Calculations on 3R-WS2 in R3m with r2SCAN+rVV10 yield a calculated minimum vertical band gap of 1.983 eV. As measured, it has a smallest direct gap of 2.06 eV (3R, 77 K, A exciton transition energy, exciton binding not added).
Calculations on Sc2Se3 in R-3, no. 148 with HSE06 yield a calculated minimum vertical band gap of 2.088 eV. In the lab, Sc2Se3 (Fddd) shows a band gap of 2.13 eV.